PET-MAD-S 1.6+D3(BJ) (machine-learned potential) run on BiIr₂NbS₈ [Pmn2₁], (001) biaxial strain, ε = -2% finished: average volume per atom = 20 Å3/atom
LDA run on W2MoSi6 [C222], -3.6% biaxial strain in the (010) plane finished: average volume per atom = 13 Å3/atom
PET-OMat-S (machine-learned potential) run on CdZnS₂ [R3m], (101̄0) biaxial strain, ε = -1% finished: average volume per atom = 23 Å3/atom
PBEsol run on In₂AlN₂As [Imm2] finished: average volume per atom = 17 Å3/atom